## niobium arsenide (I41md), free-standing 1.18 nm thick (001) film, thickness: 8 atomic layers, termination: asymmetric (Nb on top), top-side adsorbate: ordered O at 8.3 atoms/nm², temperature: 300 K, transport axis: in-plane <100> with the lower conductance
r2SCAN results
remark: not checked against measurements; for the clean film: magnetic here, unlike the bulk, perhaps spuriously
G_bal/G_bal,clean along the same crystal direction: 1.04

## NiAl (Pm-3m), free-standing 0.72 nm thick (100) film, 5 atomic layers, both faces Al-terminated, with 6.1 Cl atoms/nm² adsorbed in an ordered layer on the top face, 300 K, current along [011]
PBEsol on rescaled r²SCAN geometries results
remark: not checked against measurements; for the clean film: a slightly lower magnetic state may exist
G_bal/G_bal,clean along the same crystal direction: 0.666

## NiSi2 (Fm-3m), free-standing 0.62 nm thick (111) film, 6 atomic layers, both faces Si-terminated and cut 0.78 Å above the next Ni layer, with 8 Cl atoms/nm² adsorbed in an ordered layer on the top face, 300 K, current along [10-1]
PBEsol on rescaled r²SCAN geometries results
remark: not checked against measurements; for the clean film: a slightly lower magnetic state may exist
G_bal/G_bal,clean along the same crystal direction: 1.04

## molybdenum disilicide (I4/mmm), free-standing 0.78 nm thick (001) film, 6-atomic-layer slab, both surfaces Si-terminated, unrelaxed spacing of 1.29 Å to the subsurface Mo layer, ordered O adlayer (9.7 atoms/nm²) on the top surface, T = 300 K, transport along [110]
PBEsol on rescaled r²SCAN geometries results
remark: not checked against measurements; partly reconstructed from the ideal cut; for the clean film: very sensitive to the Fermi level
G_bal/G_bal,clean along the same crystal direction: 0.720

## nickel monosilicide (Pnma), free-standing 0.84 nm thick (001) film, 12-atomic-layer slab, both surfaces Si-terminated, unrelaxed spacing of 0.59 Å to the subsurface Ni layer, ordered O adlayer (5.9 atoms/nm²) on the top surface, T = 300 K, transport along [010]
RPBE on rescaled r²SCAN geometries results
remark: not checked against measurements; for the clean film: a slightly lower magnetic state may exist
G_bal/G_bal,clean along the same crystal direction: 0.806